Computed values

Compound  Space group  Theory  Remark  Magnetic moment per atom [μB per atom]
calcium mercury zinc sulfide (CaHgZn2S4)  I-42m, #121  r2SCAN  -  0.00
Zn2(AsO4)(OH)  Pnnm  r2SCANh  -  0.00
strontium orthostannate  P42/ncm, #138  r2SCAN  -  0.00
strontium platinum silicide (SrPtSi)  P213, #198  r2SCAN+rVV10  -  0.00
Na5SbO5  C2, #5  r2SCAN  -  0.00
Ca5(BO3)3F  Cm, #8  r2SCAN+rVV10  -  0.00
Zr2RuGa3 intermetallic  P63/mmc, #194  r2SCAN  -  0.12
Mn2Ge3O8  P4332  r2SCAN+U  -  0.00
potassium hexafluorogallate  Fm-3m, #225  r2SCAN+rVV10  -  0.00
SnGe2Si  I-42d  HSE06  -  0.00
calcium bismuth fluoride (Ca2BiF)  Cmcm, #63  HSE06  -  0.00
tantalum vanadium silicide (Ta2V3Si)  P63/mmc, #194  r2SCAN  -  0.00
cesium zirconium tungsten oxide (Cs2ZrW3O12)  C2, #5  r2SCAN+rVV10  -  0.00
Cu4AuAl  C2/m  r2SCAN  -  0.00
Rb2TiTeS2  Cmcm, #63  r2SCAN+rVV10  -  0.00
La2GeH2  I4/mmm, #139  HSE06  -  0.00
ScAlCO  R-3m  rev-vdW-DF2  -  0.00
copper manganese hafnium sulfide (CuMnHfS4)  Imma, #74  r2SCAN  the magnetic order is undecided  0.00
DyBi2O4Br  P4/mmm  r2SCAN+rVV10  4f moments left out  0.00
titanium zinc nitride (Ti3ZnN)  Cmcm, #63  r2SCAN+rVV10  -  0.00
scandium ruthenium germanide (ScRuGe)  P-62m, #189  r2SCAN  -  0.00
In5SnSb3Te  P1, #1  r2SCAN+rVV10  -  0.00
Sr3CaTi4O12  Im-3m  HSE06  -  0.00
Dy2Tl intermetallic  Pmmn, #59  r2SCAN  4f moments left out; the magnetic order is undecided  0.29